DFT results

When a substitutional Na impurity at the Ga site in gallium(III) nitride (GaN) (charge -1, spin 1/2, about Cs symmetry, nucleus: Ga with 4 N at 1.87 to 1.98 Å, 3.96 Å from the atom with the most spin, mean of 2 alike) is calculated with hybrid DFT (HSE06) (remark: the isotropic part lacks core polarization), the gallium-69 hyperfine parameter along the principal axis of weakest coupling is -4.19 MHz, the gallium-69 hyperfine parameter along the principal axis of second-strongest coupling is -4.91 MHz and the largest-magnitude principal value of the ⁶⁹Ga hyperfine tensor is -4.98 MHz.